| Crystal | Case | Method | Remark | Smallest bond length d(Hf–O) [angstrom] | Longest Hf–O bond length [angstrom] | Length of the Hf–F bond [angstrom] | Bond length between surface Hf and adsorbate N [angstrom] |
|---|---|---|---|---|---|---|---|
| amorphous HfO2 with 6.7 F per nm² | surface Hf atom (bonded to 5 O and F, and to N of the adsorbate; 3.3 Å below the adsorbate-free surface's top heavy atom) beside intact adsorbed SiMe3(NMe2), coverage 0.84 per nm² | r2SCAN+rVV10 | one small patch, and a learned potential made the glass; the surface is metastable, as it has a lower form | 2.01 | 2.59 | 2.11 | 2.53 |